Computed values

Crystal; Space group; System; Functional; Remark; Surface energy per unit area [J m⁻²]
BaCuInH6; F-43m; (110) surface, 8.1 Å film; DFT-PBE; doubtful: it includes the strain energy of another functional's geometry; 0.59
alpha-ThSi2-type LaSi2; I41/amd; (100) surface, 10.7 Å film; r2SCAN+SOC; doubtful: it includes the strain energy of another functional's geometry; 1.10
Mo1 Nb1 W1 (112̄0) surface; #156; 11.2-Å-thick slab; DFT-PBE; doubtful: it includes the strain energy of another functional's geometry; 2.77
Ga3PAsSb; P3m1; (11-20) surface, 8.2 Å film; DFT-PBE; -; 0.46